| Formula | Symmetry | System | Functional | Remark | Result |
|---|---|---|---|---|---|
| the gas-phase reaction Ni(acac)2 + H2O → Ni(OH)(acac) + Hacac | - | acac: acetylacetonato | r²SCAN-D4//PBE0-D3(BJ) | not checked against measurements; a ground state's spin is unsure; the program warned about an electronic state | ΔrH(298 K) 123.5 kJ mol⁻¹ |
| p(2×2)-O/Ir(111) (0.25 ML, fcc hollow) | - | Si atom (in ClSi; bonded to Cl, and to O and 2 Ir of the surface) of reacted SiH3Cl (split into ClSi (on Ir and O), 2 × H (on Ir) and OH (with O from the slab, with no bond to the surface)), surface coverage 0.98 nm⁻² | r²SCAN on r²SCAN+rVV10 geometries | other products may be lower | Si Bader charge (ground state) 2.52 e; final-state Bader charge of Si, including the core-hole charge 1.61 e; adsorbate's uptake of Bader electrons in response to core ionisation (overstates the charge transfer) 1.67 |
| wurtzite ZnO | P63mc | Sb on Zn's site, charge +3, no free-carrier scattering, 1e20 defects/cm³, averaged over directions | r²SCAN + T-matrix and Boltzmann transport | this method missed its lab check on dopants that give free carriers; the defect's scattering is probably a little low; the change in the bonds probably reaches beyond the atoms calculated | lattice thermal conductivity κ_L at 200 K 31.1 W/mK; lattice thermal conductivity κ_L at 400 K 18.3 W/mK; lattice thermal conductivity κ_L at 600 K 12.9 W/mK |
| SiC | F-43m | slip by 1/2[1-10] on (111), in the shuffle set, with 10×10²⁰ free electrons per cm³ | r2SCAN | not checked against measurements | unstable stacking-fault energy, also relaxed sideways 3757 mJ/m²; u_max/u_slip on the γ-line, relaxed both normal to the plane and sideways 0.5 |
| V_N near the Si3N4/Si(111) interface | - | 2.2 Å from interface 2 in a-Si3N4, coordinated by 3 Si | r2SCAN | one site in one model; the same calculation in HSE06 missed its lab check | (+1/-1) charge transition level above the Si VBM 0.01 eV |
| gas-phase reaction GeCl3(NiPr2) → GeHCl3 + iPrN=CMe2 | - | - | ωB97M(2)//PBE0-D3(BJ) | not checked against measurements | ΔrH(298 K) 93.1 kJ mol⁻¹ |
| monoclinic hafnium(IV) oxide | P21/c | P substitutional on O, charge +2, spin 1/2, on the O site with 3 Hf at a mean 2.08 Å, about C1 symmetry, nucleus: Hf with 6 O at 2.04 to 2.20 Å and 1 P at 2.50 Å, 2.5 Å from the atom with the most spin | r²SCAN on HSE06 geometries | this charge is never the stable one | spin-up minus spin-down electron count in the atom's Voronoi cell 0.046 electrons |
| zinc-blende GeSi | F-43m | Y substitutional on Ge | r2SCAN | - | Bader charge on Y for defect charge state q = 0 1.65 e; Bader charge on Y for defect charge state q = -1 1.66 e |
| amorphous Al2O3 with a surface OH density of 7.2 nm⁻² | - | surface O atom (bonded to 2 H and Al; 0.1 Å below the adsorbate-free surface's top heavy atom) beside reacted HCl (split into Cl (on Al) and H (on O)), surface coverage 0.90 nm⁻² | HSE06 ΔSCF on r²SCAN+rVV10 geometries | its lab check passed, but had no case like this; one small patch, and a learned potential made the glass; the surface is metastable, as it has a lower form; other products may be lower | O 1s binding energy (referenced to the vacuum level of the adsorbate-free surface, calibrated to one measured line) 540.71 eV; O 1s core-level shift with respect to the substrate line 4.72 eV |
| amorphous mixed oxide of indium, gallium and zinc in the atomic proportions 1:1:4 | - | O atom (bonded to 2 In and 2 Zn; 3.00 Å from the defect) at an O vacancy holding two H (charge +2; as one H on metal and a hydroxyl; the missing O was bonded to 1 In and 3 Zn; nearest metals Zn at 1.9 Å, Zn at 2.0 Å, Zn at 2.4 Å, In at 2.6 Å and Ga at 3.1 Å) | r2SCAN | not checked against measurements; a learned potential made the glass; without the cell's charged background, about 0.2 eV higher per unit of positive charge; with the core hole its sign may differ | initial-state O 1s core-level shift (CLS) from the mean O binding energy in the defect-free film 0.32 eV; O 1s binding energy shift without final-state effects, relative to the same atom in the absence of the defect 0.09 eV |
| [Fe(NH3)3(OH)(H2O)]⁺(aq) | - | trigonal bipyramidal, quintet | ωB97M-V/SMD//B3LYP-D4 with no outer waters | - | highest occupied orbital eigenvalue ε_H -8.151 eV; LUMO eigenvalue (state may have diffuse character) 0.640 eV; ΔG_solv (implicit solvent) -307.0 kJ mol⁻¹; μ about the COM 8.35 D |
| the reaction Al(N(CH3)2)3* + TiBr4* → Al(N(CH3)2)3Br* + TiBr3* on Al-terminated γ-TiAl(110) | - | - | rev-vdW-DF2 | the program warned about an electronic state | titanium-bromine distance in the activated complex (bond being broken) 2.92 angstrom; Al···Br distance in the TS geometry (bond making) 3.02 angstrom; TS imaginary mode frequency with a frozen slab (absolute value) 71 1/cm; Q_ads^TS (Bader, net) -2.07 e; ZPE correction to E_a,fwd 0.01 eV |
| gas-phase reaction SiH2Me2 + H2O → SiH2Me(OH) + CH4 | - | - | PBE0-D3(BJ) | - | ΔrH(298 K) -86.8 kJ mol⁻¹; reaction entropy at 298 K and 1 bar -4 J/(mol K) |
| Ni-rich 1/2[1 -1 1](1 1 1) APB in CsCl-type NiAl | - | - | r2SCAN | not checked against measurements | areal energy of the APB, μ_Al equal to the energy per atom of elemental Al 1.812 J m-2 |
| WC | P-6m2 | interstitial Cu | PBEsol on r²SCAN geometries | not checked against measurements | solution energy of Cu relative to bulk Cu 6.34 eV |
| CH3CH(CH3)NCH(ads) → CH3C(CH3)NCH(ads) + H(ads) on NiSi(111) with mixed Ni/Si termination | - | - | harmonic transition-state theory on rev-vdW-DF2 | this method missed its lab check on barriers | decadic logarithm of the forward rate coefficient in s⁻¹ at 200 °C 3.0; decadic logarithm of the forward rate coefficient in s⁻¹ at 300 °C 4.7; decadic logarithm of the forward rate coefficient in s⁻¹ at 400 °C 5.8; log10 of the backward rate constant in site⁻¹ s⁻¹ at 300 °C and unit coverages 2.8 |
| amorphous Ga2O3 | - | Ga atom (neighbours O at 1.86, 1.93, 1.95, 1.96 and 2.00 Å; nearest metal Ga at 2.81 Å; 2.33 Å from the defect) at interstitial H (charge +1; as a hydroxyl; nearest metals Ga at 2.3 Å, Ga at 2.3 Å, Ga at 2.8 Å, Ga at 2.8 Å and Ga at 3.2 Å) | HSE06 on r²SCAN geometries | such values missed their lab check; a learned potential made the glass | gallium-71 quadrupolar coupling C_Q 9.6 MHz; asymmetry parameter η of the electric field gradient tensor 0.52 |
| gas-phase reaction CH3C(O)OH + Si(O)(OSiH3)2 → Si(OH)(OSiH3)2(OC(O)(CH3)) | - | second reactant: a molecular model of a silanone, which is an Si=O; surface modeled: silica | PBE0-D3(BJ)//ωB97X-D3(BJ) | not checked against measurements | reaction enthalpy ΔH_r (298 K) -298.4 kJ mol⁻¹ |
| H-covered pseudomorphic Si0.75Ge0.25(001)-2×1 with the in-plane lattice of Si, film strain −1.0% | - | reaction H* + H* → H2(g) (recombinative desorption) at the two atoms of one dimer (Ge-H and Ge-H), surface supercell of 2.36 nm² | transition-state theory on ωB97M-V//r²SCAN+rVV10 | r2SCAN+rVV10 missed its lab check on barriers; one random arrangement of the alloy | common logarithm of the reaction rate constant over the barrier (s⁻¹) at T = 400 °C -5.0; common logarithm of the reaction rate constant over the barrier (s⁻¹) at T = 600 °C -0.7; common logarithm of the reaction rate constant over the barrier (s⁻¹) at T = 800 °C 2.0; common logarithm of the reaction rate constant over the barrier (s⁻¹) at T = 1000 °C 3.8 |
| TMS-functionalized α-cristobalite SiO2(101) with 2.4 O-TMS and 2.4 OH per nm² | - | C atom (in C2H4O2; bonded to 3 H and C) of reacted acetic acid (turned into C3H7O2 (with CH3 from the slab, on Si)), surface coverage 0.61 nm⁻² | r²SCAN ΔSCF on r²SCAN+rVV10 geometries | not checked against measurements; one of several forms of this termination; other products may be lower | C 1s binding energy minus that of C bonded to 3 H and C in gaseous AcOH -1.71 eV; initial-state C 1s CLS vs. C with 3 H and one C as nearest neighbors in AcOH vapor -0.62 eV; core-hole screening contribution to the C 1s binding energy shift with respect to C bound to 3 H and another C in gaseous AcOH -1.09 eV |
| TaI5* + Si* -> TaI4* + SiI* step on the Si-terminated TaSi2(10-12) slab | - | - | rev-vdW-DF2 | a lower path, on which other bonds change too, may exist; the barrier may be far too high, as the path may not begin at the reactant's lowest pose | tantalum-iodine distance in the activated complex (bond being broken) 4.80 angstrom; I···Si distance in the TS geometry (bond making) 2.63 angstrom; TS imaginary mode frequency with a frozen slab (absolute value) 22 1/cm; Q_ads^TS (Bader, net) -0.49 e; ZPE correction to E_a,fwd -0.01 eV |
| hydrogen interstitial (H_i) in low-density amorphous InGaZnO4, density 5.24 g/cc | - | 168-atom supercell, sample 3, E_F at the CBM, referenced to ½H2 | r2SCAN | a learned potential made the glass; the activation energy is too high, to judge by measurements | E_form,min + E_mig (long-range), charge +1 -0.19 eV |
| Si(100)-(2×1), with one H on each dimer atom | - | reaction Si-H* + GaMe3 → Si-GaMe2* + CH4 (ligand exchange on a hydrogen-ended surface), 1.18 nm² cell | RPBE//r²SCAN+rVV10 | not checked against measurements | adsorption energy before reaction (negative if bound) 0.28 eV; reaction energy from separated reactants to separated products -0.63 eV; energy change from separated reactants to products still adsorbed on the surface -0.40 eV; desorption energy E_des (gaseous product) -0.23 eV |
| MnCl(CO)⁻(g) → Mn(CO)(g) + Cl⁻(g) | - | - | ωB97M-V//ωB97X-D3(BJ) | not checked against measurements; spin-contaminated; the ion may have a lower form; a ligand is only loosely held, with no true bond | energy of dissociation at 0 K 1.43 eV |